DFT results

1. ZrS2IBr (P-1): rev-vdW-DF2 E_form -1.3 eV per atom
2. Cs2LiAgBr2Cl2 (Pmm2, orthorhombic): HSE06 hybrid DFT E_form -1.6 eV per atom
3. Ti2VPd8 (C2/m): SevenNet-0 (machine-learned potential) (remark: doubtful: it relaxed to a cell whose proportions differ from the given one's by over 8%) E_form -0.5 eV per atom
4. Ga2AsSb (P21): HSE06 hybrid DFT (remark: doubtful: it includes the strain energy of another functional's geometry) E_form 0.0 eV per atom
5. SnNi2Se3 (P-3m1, trigonal): DFT (PBEsol) E_form -0.4 eV per atom
6. Ga2Al2NP3 (Cm, monoclinic): HSE06 hybrid DFT E_form -0.6 eV per atom
7. Ru3RhPt (P3m1): TM (remark: doubtful: it includes the strain energy of another functional's geometry) E_form 0.0 eV per atom
8. Rh5Co8Ni3 (P3m1, trigonal): BEEF-vdW (remark: doubtful: it includes the strain energy of another functional's geometry) E_form 0.1 eV per atom
9. SrTiF6 (strontium hexafluorotitanate) (Fm-3m, cubic): HSE06 hybrid DFT E_form -3.8 eV per atom
10. Sn2SiSe3S (Cm, monoclinic): DFT (PBEsol) E_form -0.4 eV per atom
11. AuSn (Pnma, orthorhombic): HSE06 hybrid DFT (remark: doubtful: it includes the strain energy of another functional's geometry) E_form -0.1 eV per atom; vs observed: AuSn (hexagonal, P63/mmc): formation enthalpy = -30.5 kJ/mol (298 K)
12. Ti4FeRu3Al8 (P-43m, cubic): r2SCAN meta-GGA E_form -0.6 eV per atom
13. ordered Cu2SiSe0.5S2.5 (Cm, monoclinic): DFT-LDA (remark: doubtful: it includes the strain energy of another functional's geometry) E_form -0.5 eV per atom
14. PbZrO3 (Pbam): HSE06 hybrid DFT (remark: doubtful: it includes the strain energy of another functional's geometry) E_form -2.6 eV per atom
15. Ta4Mo3 (C2/m): WC (remark: doubtful: it includes the strain energy of another functional's geometry) E_form -0.2 eV per atom
16. ScAl5N6 (P31m, trigonal): optB86b-vdW (remark: doubtful: it includes the strain energy of another functional's geometry) E_form -1.6 eV per atom
17. ordered ZnS0.8Te0.2 (I-4, tetragonal): r²SCAN+D3(BJ) E_form -0.9 eV per atom
18. W3Mo2S10 (Cm), sheet, 1 layer: N12 (remark: doubtful: it includes the strain energy of another functional's geometry) E_form -0.9 eV per atom
19. PbCd3Se2S2 (Cm, monoclinic): N12 E_form -0.5 eV per atom
20. CdHgTe2 (P3m1): r2SCAN meta-GGA E_form -0.4 eV per atom
21. Ti3WIr2 (P4/mmm, tetragonal): PET-OMat-S (machine-learned potential) E_form -0.6 eV per atom
22. SrNb2O6 (strontium metaniobate) (Pbam, orthorhombic): TM (remark: doubtful: it includes the strain energy of another functional's geometry) E_form -2.9 eV per atom
23. Pt3Cu (R-3m): r2SCAN meta-GGA E_form -0.1 eV per atom
24. BaScAs (P4/nmm, tetragonal): r²SCAN+SOC (remark: doubtful: it includes the strain energy of another functional's geometry) E_form -1.1 eV per atom
25. ordered Al0.25Ga0.75BiS2 (P-1, triclinic): DFT (PBEsol) E_form -0.6 eV per atom
26. NbO2I (Pnma, orthorhombic), 2D sheet, layer count 1: r²SCAN+D3(BJ) E_form -2.3 eV per atom
27. ordered Sc4Sn1.5Ge0.5N (Amm2, orthorhombic): r2SCAN meta-GGA E_form -1.2 eV per atom
28. CdGePAs (Cc, monoclinic): r2SCAN meta-GGA E_form -0.2 eV per atom
29. ScPtIn2 (Cmcm, orthorhombic): PET-MAD-S 1.6 (machine-learned potential) E_form -0.8 eV per atom
30. Y4ScAg5 (P4/mmm, tetragonal): HSE06 hybrid DFT (remark: doubtful: it includes the strain energy of another functional's geometry) E_form -0.3 eV per atom
31. Ag2MnCr2S6 (C2/m, monoclinic): PET-OMat-S (machine-learned potential) E_form -0.5 eV per atom
32. K3OBr (P4/mbm, tetragonal): mBEEF (remark: doubtful: it includes the strain energy of another functional's geometry) E_form -1.5 eV per atom